Computed values

1. reaction CH2CHCHC* → CHCHCHC* + H* on Si-terminated ZrSi2(021) (axes c < a < b): harmonic transition-state theory on optB88-vdW//rev-vdW-DF2 (remark: the same calculation in rev-vdW-DF2 missed its lab check on barriers) log10 k$_f$(200 °C) in s⁻¹ 3.4, log10 k$_f$(300 °C) in s⁻¹ 5.0, log10 k$_f$(400 °C) in s⁻¹ 6.2, log10(k$_{rev}$/s⁻¹) at 300 °C, per site at unit coverages 4.5
2. the reaction SiF3I* → SiF2I* + F* on Si-terminated MnP-type RhSi(011) (axes b < a < c): harmonic transition-state theory on r2SCAN+rVV10//rev-vdW-DF2 (remark: the same calculation in rev-vdW-DF2 missed its lab check on barriers; further bonds break past the saddle) log10 k$_f$(200 °C) in s⁻¹ 5.1, log10 k$_f$(300 °C) in s⁻¹ 6.3, log10 k$_f$(400 °C) in s⁻¹ 7.2, log10(k$_{rev}$/s⁻¹) at 300 °C, per site at unit coverages -5.3, log10 of the fraction of gas-phase collisions with the surface that lead to reaction at 300 °C -5.7
3. HI(ads) + O(ads) → OH(ads) + I(ads) on Si-terminated Mo$_3$Si(110): harmonic transition-state theory on rev-vdW-DF2 (remark: this method missed its lab check on barriers) log10 of the forward reaction rate per site in s⁻¹ at unit coverages and 200 °C 12.9, log10 of the forward reaction rate per site in s⁻¹ at unit coverages and 300 °C 12.8, log10 of the forward reaction rate per site in s⁻¹ at unit coverages and 400 °C 12.8, log10(k$_{rev}$/s⁻¹) at 300 °C, per site at unit coverages 4.3
4. splitting of Ta(CH$_3$)$_2$Cl* into Ta(CH$_3$)Cl* and CH$_3$* on the TaSi$_2$(10$\bar{1}$2) surface with silicon as the outermost layer: harmonic transition-state theory on RPBE//rev-vdW-DF2 (remark: the surface itself rearranges) log10 k$_f$(200 °C) in s⁻¹ 8.1, log10 k$_f$(300 °C) in s⁻¹ 8.9, log10 k$_f$(400 °C) in s⁻¹ 9.5
5. conversion of the ring species cyclo[C(CC)CCH(O)CHCHCH]* to cyclo[C(CC)CCH(O)CCHCH]* with release of H* onto Mo(111): harmonic transition-state theory on rev-vdW-DF2 (remark: this method missed its lab check on barriers) log10 k$_f$(200 °C) in s⁻¹ 0.7, log10 k$_f$(300 °C) in s⁻¹ 2.9, log10 k$_f$(400 °C) in s⁻¹ 4.5, log10(k$_{rev}$/s⁻¹) at 300 °C, per site at unit coverages 4.0
6. the reaction AlH2(Cp)* → AlH2* + (Cp)* on Al/Rh-terminated RhAl(110): harmonic transition-state theory on rev-vdW-DF2 (remark: this method missed its lab check on barriers) log10 k$_f$(200 °C) in s⁻¹ 9.9, log10 k$_f$(300 °C) in s⁻¹ 10.6, log10 k$_f$(400 °C) in s⁻¹ 11.0, log10(k$_{rev}$/s⁻¹) at 300 °C, per site at unit coverages 10.3, log10 of the fraction of gas-phase collisions with the surface that lead to reaction at 300 °C 0.0
7. bond scission in MoOCl$_3$* yielding MoCl$_3$* + O* on hexagonal MoSi$_2$(10$\bar{1}$1) terminated by Si atoms: harmonic transition-state theory on optB88-vdW//rev-vdW-DF2 (remark: the same calculation in rev-vdW-DF2 missed its lab check on barriers; the surface itself rearranges) log10 k$_f$(200 °C) in s⁻¹ 4.1, log10 k$_f$(300 °C) in s⁻¹ 5.6, log10 k$_f$(400 °C) in s⁻¹ 6.6, log10(k$_{rev}$/s⁻¹) at 300 °C, per site at unit coverages 4.5, log10 of the fraction of gas-phase collisions with the surface that lead to reaction at 300 °C 0.0
8. the reaction H2* → 2 H* on Si-terminated CoSi2(111): harmonic transition-state theory on rev-vdW-DF2 (remark: this method missed its lab check on barriers; the saddle is mainly another motion than the bond's breaking) log10 k$_f$(200 °C) in s⁻¹ 5.0, log10 k$_f$(300 °C) in s⁻¹ 6.0, log10 k$_f$(400 °C) in s⁻¹ 6.7, log10(k$_{rev}$/s⁻¹) at 300 °C, per site at unit coverages 3.9, log10 of the fraction of gas-phase collisions with the surface that lead to reaction at 300 °C -5.2
9. Si–hfac bond cleavage on Rh(111) (SiOC(CF$_3$)(CHC(CF$_3$)(O))* → hfac* + Si*), hfac: hexafluoroacetylacetonate: harmonic transition-state theory on r2SCAN+rVV10//rev-vdW-DF2 (remark: the same calculation in rev-vdW-DF2 missed its lab check on barriers; the slab's lower magnetic state isn't used) log10 k$_f$(200 °C) in s⁻¹ 4.7, log10 k$_f$(300 °C) in s⁻¹ 6.1, log10 k$_f$(400 °C) in s⁻¹ 7.1, log10(k$_{rev}$/s⁻¹) at 300 °C, per site at unit coverages 8.4
10. Br loss from SiBrI* to give SiI* and Br* on Si-terminated C49-TiSi$_2$(021) (a axis shortest, b axis longest): harmonic transition-state theory on rev-vdW-DF2 (remark: this method missed its lab check on barriers; the surface itself rearranges) log10 k$_f$(200 °C) in s⁻¹ 9.9, log10 k$_f$(300 °C) in s⁻¹ 10.3, log10 k$_f$(400 °C) in s⁻¹ 10.6, log10(k$_{rev}$/s⁻¹) at 300 °C, per site at unit coverages 3.6
11. the reaction TiF3* → TiF2* + F* on Al-terminated γ-TiAl(110): harmonic transition-state theory on rev-vdW-DF2 (remark: this method missed its lab check on barriers) log10 k$_f$(200 °C) in s⁻¹ 5.5, log10 k$_f$(300 °C) in s⁻¹ 6.9, log10 k$_f$(400 °C) in s⁻¹ 7.8, log10(k$_{rev}$/s⁻¹) at 300 °C, per site at unit coverages 10.6
12. reaction CHCHCCHC* + O* → CCHCCHC* + OH* on the Ni(111) surface: harmonic transition-state theory on RPBE//rev-vdW-DF2 log10 of the forward reaction rate per site in s⁻¹ at unit coverages and 200 °C -2.4, log10 of the forward reaction rate per site in s⁻¹ at unit coverages and 300 °C 0.3, log10 of the forward reaction rate per site in s⁻¹ at unit coverages and 400 °C 2.3, log10(k$_{rev}$/s⁻¹) at 300 °C, per site at unit coverages 3.4
13. Ti(NH$_3$)Br$_3$* → Ti(NH$_2$)Br$_3$* + H* on N/Ti-terminated TiN(100): harmonic transition-state theory on r2SCAN+rVV10//rev-vdW-DF2 (remark: the same calculation in rev-vdW-DF2 missed its lab check on barriers) log10 k$_f$(200 °C) in s⁻¹ 7.3, log10 k$_f$(300 °C) in s⁻¹ 8.1, log10 k$_f$(400 °C) in s⁻¹ 8.7, log10(k$_{rev}$/s⁻¹) at 300 °C, per site at unit coverages 1.3
14. CCO* dissociation to C2* + O* at the (0001) surface of ruthenium: harmonic transition-state theory on rev-vdW-DF2 (remark: this method missed its lab check on barriers) log10 k$_f$(200 °C) in s⁻¹ -8.1, log10 k$_f$(300 °C) in s⁻¹ -4.7, log10 k$_f$(400 °C) in s⁻¹ -2.2, log10(k$_{rev}$/s⁻¹) at 300 °C, per site at unit coverages -5.2
15. CH$_3$NC(CH$_3$)NC* → CH$_2$NC(CH$_3$)NC* + H* on Co/Si-terminated CoSi(100): harmonic transition-state theory on optB88-vdW//rev-vdW-DF2 (remark: the same calculation in rev-vdW-DF2 missed its lab check on barriers) log10 k$_f$(200 °C) in s⁻¹ 5.0, log10 k$_f$(300 °C) in s⁻¹ 6.2, log10 k$_f$(400 °C) in s⁻¹ 7.1, log10(k$_{rev}$/s⁻¹) at 300 °C, per site at unit coverages 8.9
16. CH$_3$CH(CH)NC(CH$_3$)N* dissociation to CH$_3$CH(C)NC(CH$_3$)N* + H* at the (0001) surface of cobalt: harmonic transition-state theory on rev-vdW-DF2 (remark: this method missed its lab check on barriers) log10 k$_f$(200 °C) in s⁻¹ 8.7, log10 k$_f$(300 °C) in s⁻¹ 9.5, log10 k$_f$(400 °C) in s⁻¹ 10.1, log10(k$_{rev}$/s⁻¹) at 300 °C, per site at unit coverages 7.0